Simulation summary

Task: estimate the DFT-PBEsol result for Sc4PbCBi (I4mm, #107).
Answer: formation energy per atom -0.73 eV per atom

Q: What does DFT-r2SCAN give for AlLa2SiH3 (Pm, #6)?
A: The formation energy per atom is -0.70 eV per atom.

Q: What does DFT-r2SCAN give for Hg2Sr (Imma, #74)?
A: The formation energy per atom is -0.56 eV per atom.

Q: What does r²SCAN+rVV10 give for Pb2K2O3 (I213, #199)?
A: The formation energy per atom is -1.45 eV per atom.